Calculated properties

RPBE gives monoclinic aluminum niobate (C2/m) (uniaxial [100] strain of +1%) (remark: doubtful) a harmonic average of the effective mass of holes over crystal directions of 3.175 m₀. LDA predicts that Al$_{4}$Sb$_{2}$AsP (P$\bar{4}$2m) has a harmonic average of the effective mass of holes over crystal directions of 0.187 m₀. PBEsol gives ordered Mg$_{0.5}$Zn$_{0.5}$Se (Cm) a harmonic average of the effective mass of holes over crystal directions of 0.365 m₀. PBE+D3(BJ) gives Ga3P2As (P3m1) (+1.5% shear strain between [11-20] and [0001]) a harmonic average of the effective mass of holes over crystal directions of 0.176 m₀. In experiments on TiO2 (anatase, I41/amd), the hole mass is 0.8 m_e (298 K). PBEsol predicts that TiO2 (Fd-3m) (remark: doubtful) has a harmonic average of the effective mass of holes over crystal directions of 1.261 m₀. SCAN predicts that chalcopyrite MgSiP2 (I-42d) (+1.6% uniaxial strain along [001]) has a harmonic average of the effective mass of holes over crystal directions of 0.369 m₀, an E$_{strained}$ − E$_{unstrained}$ of 0.736 meV atom⁻¹ and a longitudinal stress in uniaxial tension (+) or compression (−) of 0.738 GPa. PBE gives GaAlO$_{3}$ (R3) (+2.25% biaxial strain in (0001), no Poisson relaxation) (remark: doubtful) a harmonic average of the effective mass of holes over crystal directions of 2.397 m₀. PBE gives Na$_{2}$HgI$_{4}$ (I$\bar{4}$) a harmonic average of the effective mass of holes over crystal directions of 0.978 m₀. rSCAN predicts that ordered Hf$_{0.5}$Ti$_{0.5}$O$_{2}$ (Pmmm) (uniaxial [010] strain of +1.5%) has a harmonic average of the effective mass of holes over crystal directions of 2.306 m₀, an E$_{strained}$ − E$_{unstrained}$ of 3.153 meV atom⁻¹ and a longitudinal stress in uniaxial tension (+) or compression (−) of 6.181 GPa. PBEsol predicts that SnTi$_{3}$Se$_{8}$ (P$\bar{4}$) has a harmonic average of the effective mass of holes over crystal directions of 1.230 m₀. PBE gives Bi4Ti3O12 (C2/m) (at 12 GPa) a harmonic average of the effective mass of holes over crystal directions of 1.592 m₀. vdW-DF predicts that B$_{2}$NP (P$\bar{6}$m2) (pressurized to 6 GPa) has a harmonic average of the effective mass of holes over crystal directions of 0.140 m₀. PBEsol gives Ba$_{2}$ZrPbO$_{6}$ (Fm$\bar{3}$m) (remark: doubtful) a harmonic average of the effective mass of holes over crystal directions of 1.242 m₀. PBE+D3 gives Ga6P5As (P3m1) a harmonic average of the effective mass of holes over crystal directions of 0.203 m₀. PBE+D2 gives chalcopyrite cadmium silicon arsenide (I$\bar{4}$2d) a harmonic average of the effective mass of holes over crystal directions of 0.075 m₀. LDA predicts that Sc$_{2}$Ni$_{2}$SnTe (R3m) (remark: doubtful: the gap is so narrow that the bands may be inverted) has a harmonic average of the effective mass of holes over crystal directions of 0.419 m₀. r2SCAN gives Mg$_{3}$Hf$_{2}$O$_{7}$ (Cmc2$_{1}$) (biaxial ε$_{∥}$ = +1.5%, (001) plane) a harmonic average of the effective mass of holes over crystal directions of 0.972 m₀, an E$_{strained}$ − E$_{unstrained}$ of 4.425 meV atom⁻¹ and an average of the two in-plane principal stresses (tension taken as positive) of 4.348 GPa. SCAN gives Al$_{6}$MoO$_{12}$ (R$\bar{3}$) (applied [11$\bar{2}$0]–[1$\bar{1}$00] shear of +1.12%) (remark: doubtful) a harmonic average of the effective mass of holes over crystal directions of 1.015 m₀. r2SCAN gives In2ScAlN4 (I-4) (on the lattice of In2GaAlN4) (remark: doubtful) a harmonic average of the effective mass of holes over crystal directions of 1.872 m₀. PBE gives Si2GeO6 (C2) (+1.5% biaxial strain in the (001) plane) (remark: doubtful) a harmonic average of the effective mass of holes over crystal directions of 3.342 m₀. PBE predicts that GeZrO$_{4}$ (P$\bar{4}$m2) (remark: doubtful) has a harmonic average of the effective mass of holes over crystal directions of 1.628 m₀. r2SCAN+rVV10 predicts that matlockite-type bismuth chloride oxide has a harmonic average of the effective mass of holes over crystal directions of 1.035 m₀. PBEsol predicts that ordered CdSe$_{0.25}$Te$_{0.75}$ (Pmm2) (-4.5% biaxial strain in (100), no Poisson relaxation) has a harmonic average of the effective mass of holes over crystal directions of 0.164 m₀, an E$_{strained}$ − E$_{unstrained}$ of 46.61 meV atom⁻¹ and an average of the two in-plane principal stresses (tension taken as positive) of -5.336 GPa. PBEsol gives K5CuSe3 (P-62m) (remark: doubtful) a harmonic average of the effective mass of holes over crystal directions of 6.692 m₀.